Simulation summary

DFT (PBE) gives a C substitutional on N (next to 3 Ge) in ordered Ge1.5Si1.5N4 (space group P-6) (sublattice concentration 1/16) a substitution energy of 2.42 eV.
DFT (r2SCAN) gives a Se substitutional on P in Al2NP (space group R-3m) (sublattice concentration 1/7) a substitution energy of 0.28 eV.
DFT (PBE) gives a Sb substitutional on Pb in PbGeO4 (space group Cmmm) (sublattice concentration 1/4) (remark: doubtful) a substitution energy of -2.15 eV.
PET-MAD-S 1.6 (machine-learned potential) predicts that Au substituting for Ru in RuNiSi4 (space group P4/mmm) (1 in 4) has a substitution energy of 1.63 eV.
DFT (PBE) gives a Hg substitutional on Ga in Li2IrGa (space group F-43m) (sublattice concentration 1/8) (remark: doubtful: it includes the strain energy of another functional's geometry) a substitution energy of 1.40 eV.
DFT-LDA predicts that a Bi substitutional on Se in Pb3S2Se (space group P-3m1) (sublattice concentration 1/4) (remark: doubtful) has a substitution energy of 2.04 eV.
MACE-MPA-0 (machine-learned potential) gives O substituting for N (next to 3 Si and 1 Zn) in ZnSiN2 (space group P3m1) (1 in 18) a substitution energy of -0.64 eV.
PBE+D3 gives Cl substituting for Te in Sn2S3Te (space group R-3m) (1 in 4) a substitution energy of -1.18 eV.
PET-OMat-S+D3(BJ) (machine-learned potential) gives N substituting for S (site 3 of 8) in ZrSnS4 (space group P3m1) (1 in 24) a substitution energy of 2.84 eV.
PET-OMat-S (machine-learned potential) predicts that a Pt substitutional on Ni in CaNiZnP2 (space group I-4m2) (sublattice concentration 1/5) has a substitution energy of -0.11 eV.
DFT (PBE) gives a Ge substitutional on Al in ordered ScIn0.5Al0.5O3 (space group R3) (sublattice concentration 1/4) (remark: doubtful: it includes the strain energy of another functional's geometry) a substitution energy of 5.34 eV.
DFT (PBEsol) predicts that an In substitutional on Si in 3C-carborundum (space group F-43m) (sublattice concentration 1/27) has a substitution energy of 4.47 eV.
SevenNet-0 (machine-learned potential) predicts that a Pt substitutional on Cu in MgCuAs (space group P4/nmm) (sublattice concentration 1/8) has a substitution energy of -0.53 eV.
DFT (PBE) predicts that Ta substituting for W in NbWSe3Te (space group P3m1) (1 in 4) (remark: doubtful: it includes the strain energy of another functional's geometry) has a substitution energy of -1.10 eV.
DFT (PBEsol) gives a Cd substitutional on Pb (8-fold site) in shandite (Ni3Pb2S2) (sublattice concentration 1/8) a substitution energy of 0.04 eV.
PET-OMAD-S (machine-learned potential) gives a Mg substitutional on Hg (site 2 of 2) in ordered Cd0.25Hg0.75Se (space group P-42m) (-0.5% (001) epitaxial strain, dopant fraction 1/12) a substitution energy of -1.98 eV.
PET-OMat-S (machine-learned potential) predicts that a Ga substitutional on Hg (next to 1 S and 3 Te) in ordered HgS0.5Te0.5 (space group P3m1) (sublattice concentration 1/18) has a substitution energy of -0.88 eV.
DFT (PBEsol) gives Co substituting for Ni in ThNi2B2C (space group I4/mmm) (1 in 10) a substitution energy of 0.04 eV.
DFT (PBEsol) gives Ge substituting for In in InGaPAs (space group P3m1) (1 in 9) (remark: doubtful) a substitution energy of 0.81 eV.
revTPSS gives a Pt substitutional on Ag (site 2 of 2) in Ag3In (space group Cmmm) (+0.5% (110) epitaxial strain, dopant fraction 1/24) (remark: doubtful: it includes the strain energy of another functional's geometry) a substitution energy of -0.48 eV.
DFT (PBEsol) gives a P substitutional on Si (site 8 of 12) in ordered Ge0.25Si0.75 (space group P3m1) (sublattice concentration 1/48) a substitution energy of 0.13 eV.
DFT (r2SCAN) gives Br substituting for S (site 1 of 4) in Zr3PtS4Te4 (space group Pm) (1 in 8) (remark: doubtful: it includes the strain energy of another functional's geometry) a substitution energy of -0.03 eV.
PET-OMat-S+D3(BJ) (machine-learned potential) gives a Ga substitutional on C in SiCO4 (space group P21) (sublattice concentration 1/4) a substitution energy of -1.34 eV.
DFT (PBEsol) gives an As substitutional on Te in a sheet of ordered InTe0.5Se0.5 (sublattice concentration 1/9) (remark: doubtful) a substitution energy of 1.22 eV.